Calculated properties

DD-PBE0 on HSE06 geometries predicts that a N–Sr defect pair (NO–SrZr) in monoclinic zirconium oxide (charge +2, spin 1/2, on the O site with 3 Zr at a mean 2.09 Å, about C1 symmetry, nucleus: Zr with 7 O at 2.01 to 2.32 Å and 1 N at 2.63 Å, 2.63 Å from the atom with the most spin) (remark: the isotropic part lacks core polarization) has an axial ⁹¹Zr hyperfine coupling b (A∥ = a + 2b) of -1.07 MHz.